Calculated properties

Compound & Space group & Method & Result \\
\hline
tetragonal CrFeSr$_{2}$AsO$_{3}$ & P4/nmm, No. 129 & HSE06 & calculated least direct gap 1.29 eV \\
monoclinic Au$_{5}$RhBa$_{12}$ & C2/m, No. 12 & r2SCAN+rVV10 & nearest neighbours (Ba–Rh) 3.05 Å; nearest neighbours (Ba–Au) 3.21 Å \\